First-principles data

With PBEsol, we obtain for Si: the Si(001) surface with 1 Cl and 2 Ge added, structure a90a2f an energy from the start of -1.09 eV.